DFT results

Si_Ga with added H near the a-HfO₂/a-InGa₃Zn₂O₈ interface, 3.0 Å into the amorphous InGa3Zn2O8 from interface 1 by r2SCAN (remark: one site in one model; not checked against measurements) -> detachment energy of hydrogen as a free atom when the Fermi level lies at the valence band edge of amorphous InGa₃Zn₂O₈ 4.94 eV, energy gain on capture of a free H atom (positive if bound), Fermi level at the centre of the a-InGa₃Zn₂O₈ gap 4.08 eV, hydrogen binding energy (positive when bound, relative to the free atom) for E_F at the bottom of the conduction band of amorphous InGa₃Zn₂O₈ 3.23 eV
O vacancy with added H near the interface of orthorhombic Hf0.5Zr0.5O2(100) on amorphous SiO2, 0.3 Å into the orthorhombic Hf0.5Zr0.5O2 from interface 1 by HSE06 (remark: one site in one model; includes a wider rearrangement of the stack; not checked against measurements) -> H binding energy at fixed charge state q = -1 (free-atom reference, positive = bound) 3.13 eV, binding energy (positive if bound) relative to a free H atom (Fermi level at the CBM of orthorhombic Hf0.5Zr0.5O2) 2.61 eV